tetragonal Cu<sub>2</sub>MnSiS<sub>4</sub> (I-42m) by r2SCAN meta-GGA -> √⟨u_c²⟩ of Cu at 298 K 0.125 angstrom, 298 K rms displacement ⟨u_⊥c²⟩^(1/2) of copper atoms 0.122 angstrom, √⟨u_c²⟩ of Mn at 298 K 0.127 angstrom, 298 K rms displacement ⟨u_⊥c²⟩^(1/2) of manganese atoms 0.105 angstrom, √⟨u_c²⟩ of Si at 298 K 0.084 angstrom, 298 K rms displacement ⟨u_⊥c²⟩^(1/2) of silicon atoms 0.085 angstrom
hexagonal Nb<sub>3</sub>AsTe<sub>3</sub> (P6<sub>3</sub>/m) by r2SCAN meta-GGA -> √⟨u_c²⟩ of Nb at 298 K 0.073 angstrom, 298 K rms displacement ⟨u_⊥c²⟩^(1/2) of niobium atoms 0.072 angstrom, √⟨u_c²⟩ of As at 298 K 0.060 angstrom, 298 K rms displacement ⟨u_⊥c²⟩^(1/2) of arsenic atoms 0.071 angstrom, √⟨u_c²⟩ of Te at 298 K 0.073 angstrom, 298 K rms displacement ⟨u_⊥c²⟩^(1/2) of tellurium atoms 0.079 angstrom
Cs2KCoCl6 (Immm) by r²SCAN+U+rVV10 -> rms vibrational amplitude of Cs in the a direction at 298 K 0.178 angstrom, RMS atomic displacement (Cs, b axis, 298 K) 0.181 angstrom, √⟨u_c²⟩ of Cs at 298 K 0.177 angstrom, rms vibrational amplitude of K in the a direction at 298 K 0.130 angstrom, RMS atomic displacement (K, b axis, 298 K) 0.131 angstrom, √⟨u_c²⟩ of K at 298 K 0.130 angstrom
CaMoN3 (C2/m) by r2SCAN meta-GGA -> rms vibrational amplitude of Ca in the a direction at 298 K 0.091 angstrom, RMS atomic displacement (Ca, b axis, 298 K) 0.080 angstrom, √⟨u_c²⟩ of Ca at 298 K 0.080 angstrom, rms vibrational amplitude of Mo in the a direction at 298 K 0.064 angstrom, RMS atomic displacement (Mo, b axis, 298 K) 0.072 angstrom, √⟨u_c²⟩ of Mo at 298 K 0.061 angstrom
MgNi2-type ScFe<sub>2</sub> by r2SCAN meta-GGA -> √⟨u_c²⟩ of Sc at 298 K 0.073 angstrom, 298 K rms displacement ⟨u_⊥c²⟩^(1/2) of scandium atoms 0.073 angstrom, √⟨u_c²⟩ of Fe at 298 K 0.070 angstrom, 298 K rms displacement ⟨u_⊥c²⟩^(1/2) of iron atoms 0.069 angstrom
orthorhombic Mg<sub>2</sub>(SeO<sub>3</sub>)F<sub>2</sub> (Pnma) by r2SCAN meta-GGA -> rms vibrational amplitude of O in the a direction at 298 K 0.095 angstrom, RMS atomic displacement (O, b axis, 298 K) 0.074 angstrom, √⟨u_c²⟩ of O at 298 K 0.094 angstrom, rms vibrational amplitude of F in the a direction at 298 K 0.076 angstrom, RMS atomic displacement (F, b axis, 298 K) 0.105 angstrom, √⟨u_c²⟩ of F at 298 K 0.087 angstrom
rhombohedral Cu<sub>2</sub>MnCr<sub>3</sub>Se<sub>8</sub> (R-3m) by r2SCAN meta-GGA -> √⟨u_c²⟩ of Cu at 298 K 0.097 angstrom, 298 K rms displacement ⟨u_⊥c²⟩^(1/2) of copper atoms 0.102 angstrom, √⟨u_c²⟩ of Mn at 298 K 0.085 angstrom, 298 K rms displacement ⟨u_⊥c²⟩^(1/2) of manganese atoms 0.086 angstrom, √⟨u_c²⟩ of Cr at 298 K 0.086 angstrom, 298 K rms displacement ⟨u_⊥c²⟩^(1/2) of chromium atoms 0.085 angstrom
orthorhombic SrVO<sub>3</sub>Cl (Pnma) by r2SCAN meta-GGA -> rms vibrational amplitude of Sr in the a direction at 298 K 0.103 angstrom, RMS atomic displacement (Sr, b axis, 298 K) 0.117 angstrom, √⟨u_c²⟩ of Sr at 298 K 0.096 angstrom, rms vibrational amplitude of V in the a direction at 298 K 0.088 angstrom, RMS atomic displacement (V, b axis, 298 K) 0.068 angstrom, √⟨u_c²⟩ of V at 298 K 0.084 angstrom
ThSe2 (Pnma) by r²SCAN+rVV10 -> rms vibrational amplitude of Th in the a direction at 298 K 0.086 angstrom, RMS atomic displacement (Th, b axis, 298 K) 0.087 angstrom, √⟨u_c²⟩ of Th at 298 K 0.090 angstrom, rms vibrational amplitude of Se in the a direction at 298 K 0.088 angstrom, RMS atomic displacement (Se, b axis, 298 K) 0.096 angstrom, √⟨u_c²⟩ of Se at 298 K 0.088 angstrom
orthorhombic FeAsP (Pmn2<sub>1</sub>) by r2SCAN meta-GGA -> rms vibrational amplitude of P in the a direction at 298 K 0.063 angstrom, RMS atomic displacement (P, b axis, 298 K) 0.057 angstrom, √⟨u_c²⟩ of P at 298 K 0.055 angstrom
tetragonal ordered Mg<sub>0.25</sub>Hg<sub>0.75</sub>Te (I-42m) by r²SCAN+rVV10 -> √⟨u_c²⟩ of Mg at 298 K 0.155 angstrom, 298 K rms displacement ⟨u_⊥c²⟩^(1/2) of magnesium atoms 0.157 angstrom, √⟨u_c²⟩ of Hg at 298 K 0.207 angstrom, 298 K rms displacement ⟨u_⊥c²⟩^(1/2) of mercury atoms 0.206 angstrom, √⟨u_c²⟩ of Te at 298 K 0.150 angstrom, 298 K rms displacement ⟨u_⊥c²⟩^(1/2) of tellurium atoms 0.153 angstrom
triclinic K<sub>6</sub>CuSi<sub>2</sub>O<sub>8</sub> (P-1) by r2SCAN meta-GGA -> rms vibrational amplitude of Si in the a direction at 298 K 0.098 angstrom, RMS atomic displacement (Si, b axis, 298 K) 0.097 angstrom, √⟨u_c²⟩ of Si at 298 K 0.084 angstrom, rms vibrational amplitude of O in the a direction at 298 K 0.127 angstrom, RMS atomic displacement (O, b axis, 298 K) 0.123 angstrom, √⟨u_c²⟩ of O at 298 K 0.109 angstrom
KSi (I41/acd) by r2SCAN meta-GGA -> √⟨u_c²⟩ of K at 298 K 0.170 angstrom, 298 K rms displacement ⟨u_⊥c²⟩^(1/2) of potassium atoms 0.166 angstrom, √⟨u_c²⟩ of Si at 298 K 0.142 angstrom, 298 K rms displacement ⟨u_⊥c²⟩^(1/2) of silicon atoms 0.143 angstrom
orthorhombic CoNi<sub>2</sub> (Immm) by r2SCAN meta-GGA -> rms vibrational amplitude of Co in the a direction at 298 K 0.065 angstrom, RMS atomic displacement (Co, b axis, 298 K) 0.061 angstrom, √⟨u_c²⟩ of Co at 298 K 0.064 angstrom, rms vibrational amplitude of Ni in the a direction at 298 K 0.064 angstrom, RMS atomic displacement (Ni, b axis, 298 K) 0.065 angstrom, √⟨u_c²⟩ of Ni at 298 K 0.063 angstrom
rhombohedral CrSb<sub>3</sub>(PO<sub>4</sub>)<sub>6</sub> (R3) by r²SCAN+U -> √⟨u_c²⟩ of O at 298 K 0.105 angstrom, 298 K rms displacement ⟨u_⊥c²⟩^(1/2) of oxygen atoms 0.097 angstrom
Sr3As2 (Pnma) by r²SCAN+rVV10 -> rms vibrational amplitude of Sr in the a direction at 298 K 0.107 angstrom, RMS atomic displacement (Sr, b axis, 298 K) 0.108 angstrom, √⟨u_c²⟩ of Sr at 298 K 0.108 angstrom, rms vibrational amplitude of As in the a direction at 298 K 0.106 angstrom, RMS atomic displacement (As, b axis, 298 K) 0.097 angstrom, √⟨u_c²⟩ of As at 298 K 0.103 angstrom